Computed values

| compound | symmetry | case | method | remark | substitution energy E<sub>sub</sub> [eV] |
|---|---|---|---|---|---|
| In<sub>3</sub>GaAl<sub>3</sub>P<sub>7</sub> | R3m, #160 | indium-site mercury (site 1 of 3), sublattice concentration 1/9 | SOGGA | - | 1.16 |
| Sn<sub>5</sub>S<sub>8</sub>Se<sub>2</sub> | P-3m1, #164 | sulfur-site chlorine (site 3 of 4), sublattice concentration 1/24 | r2SCAN+D3(BJ) | doubtful | -0.04 |
| AuSb<sub>3</sub>Se<sub>3</sub> | P2<sub>1</sub>/m, #11 | antimony-site silicon (next to 2 Au and 3 Se), sublattice concentration 1/12 | OFR2 | doubtful: it includes the strain energy of another functional's geometry | 0.40 |
| Sn<sub>2</sub>GeSi<sub>2</sub> | P1, #1 | tin-site phosphorus (site 2 of 4), sublattice concentration 1/12 | r2SCAN+SOC | doubtful: it includes the strain energy of another functional's geometry | 0.38 |
| pyrochlore In<sub>2</sub>Ge<sub>2</sub>O<sub>7</sub> | - | indium-site yttrium, sublattice concentration 1/8 | r2SCAN+rVV10 | doubtful: it includes the strain energy of another functional's geometry | -5.53 |
| K<sub>2</sub>ScTlI<sub>6</sub> | R3, #146 | iodine-site selenium (site 2 of 2), sublattice concentration 1/24 | r2SCAN+D3(BJ)-ATM | doubtful: it includes the strain energy of another functional's geometry | 1.88 |
| C15 ZrCr<sub>2</sub> | Fd-3m, #227 | zirconium-site tungsten, sublattice concentration 1/8 | r2SCAN+rVV10 | doubtful: it includes the strain energy of another functional's geometry | 0.20 |
| Cd<sub>4</sub>ZnSeTe<sub>4</sub> | I-4m2, #119 | cadmium-site indium (next to 4 Te), sublattice concentration 1/20 | HSE06 hybrid DFT | doubtful: it includes the strain energy of another functional's geometry | 1.28 |